Computed values

| Compound | Symmetry | Case | Functional | Remark | Result |
|---|---|---|---|---|---|
| CoNb<sub>2</sub>Ni<sub>3</sub> | No. 194 | iron at the cobalt position (Fe<sub>Co</sub>), 1/6 substitution | PBEsol | doubtful | total magnetic moment per cell 4.842 μB |
| AgCdGaTe3 | Cm | (010) surface, 6.7 Å film | r2SCAN | - | surface formation energy 0.3 J m-2 |
| Br<sub>5</sub>SbSr<sub>4</sub> | No. 12 | - | HISS | - | computed energy band gap 2.4 eV |
| D019 Co<sub>3</sub>Pt | No. 194 | (0001) facet, 6.1 Å thick layer | PBEsol | - | workfunction 5.2 eV |
| ordered Mg<sub>0.25</sub>Cd<sub>0.5</sub>Zn<sub>0.25</sub>S | No. 160 | - | HSE06 | - | computed energy band gap 2.6 eV |
| barium indium oxide | No. 12 | (001) facet, 5.9 Å thick layer | HSE06 | - | valence band maximum below the vacuum level 5.9 eV |
| Al<sub>3</sub>Ge<sub>2</sub>La<sub>3</sub>Rh | No. 157 | neutral antisite aluminum on the germanium sublattice (Al<sub>Ge</sub>), periodic cell with 27 atoms | r2SCAN | - | density of states within about 0.4 eV of the Fermi energy 0.412 states/eV per atom |
| CdPb<sub>2</sub>SeTe<sub>2</sub> | No. 12 | (100) facet, 13.0 Å thick layer | r2SCAN | - | E<sub>vac</sub> − E<sub>CBM</sub> 3.7 eV |
| NiRu<sub>2</sub>Sc<sub>3</sub> | No. 123 | (110) facet, 6.7 Å thick layer | HSE06 | - | density of states within about 0.2 eV of the Fermi energy 0.506 states/eV per atom |
| BiC<sub>2</sub>GaSc<sub>4</sub> | No. 187 | neutral vacant scandium site (Va<sub>Sc</sub>) (site 1 of 2), periodic cell with 32 atoms | MS-B86bl | - | density of states within about 0.4 eV of the Fermi energy 0.460 states/eV per atom |
| Ca<sub>5</sub>Zn<sub>3</sub> | No. 69 | nickel at the zinc position (Ni<sub>Zn</sub>) (8-fold site), 1/12 substitution | r2SCAN | - | density of states within about 0.4 eV of the Fermi energy 0.783 states/eV per atom |
| ordered ZrS<sub>0.5</sub>Se<sub>1.5</sub> | No. 31 | - | mBEEF | doubtful: it includes the strain energy of another functional's geometry | heat of formation -1.5 eV per atom |
| ordered NbAs<sub>0.25</sub>P<sub>0.75</sub> | No. 25 | titanium at the niobium position (Ti<sub>Nb</sub>) (site 1 of 6), 1/16 substitution | LDA | doubtful: it includes the strain energy of another functional's geometry | substitutional energy -0.1 eV |
| MoNTa | No. 129 | (110) facet, 10.8 Å thick layer | SevenNet-l3i5 (machine-learned potential) | - | surface formation energy 2.3 J m-2 |
| CoCuTi<sub>6</sub> | No. 139 | (100) facet, 6.3 Å thick layer | LDA | - | workfunction 3.6 eV |
| Th3N4 | R-3m | neutral N interstitial, 28-atom cell, N-rich | optB88-vdW | doubtful: it includes the strain energy of another functional's geometry | E<sub>f</sub> 2.0 eV |
| ordered GaSe<sub>0.5</sub>S<sub>0.5</sub> | No. 31 | free-standing 2D crystal, 2L | LDA | - | E<sub>vac</sub> − E<sub>CBM</sub> 4.2 eV |
| ordered TaWS<sub>3.5</sub>Te<sub>0.5</sub> | No. 1 | neutral vacant tungsten site (Va<sub>W</sub>) (6-fold site), periodic cell with 24 atoms | v2-sregTM | doubtful: the cell, or its vacuum, may be too small for this result | density of states within about 0.4 eV of the Fermi energy 0.346 states/eV per atom |
| N<sub>2</sub>ScY | No. 141 | (110) facet, 6.6 Å thick layer | PBEsol | - | surface formation energy 2.2 J m-2 |
| PtTi<sub>2</sub> | - | thin film exposing the (100) face, thickness ~8 Å, Rh replacing the outermost Pt atoms | HSE06 | - | computed energy band gap 0.0 eV |
| tricopper silicide | - | thin film exposing the (0001) face, approximately 8 Å thick | HSE06 | - | density of states within about 0.2 eV of the Fermi energy 0.196 states/eV per atom |
| gersdorffite-Pca21 (nickel sulfarsenide) | - | (100) facet, 11.2 Å thick layer | HSE06 | - | density of states within about 0.2 eV of the Fermi energy 0.235 states/eV per atom |
| PPb<sub>3</sub>Zr<sub>5</sub> | No. 193 | neutral vacant phosphorus site (Va<sub>P</sub>), periodic cell with 36 atoms | HSE06 | - | density of states within about 0.4 eV of the Fermi energy 0.461 states/eV per atom |
| NbCuSe2 | P63mc | - | HSE06 | doubtful: it includes the strain energy of another functional's geometry | heat of formation -0.8 eV per atom |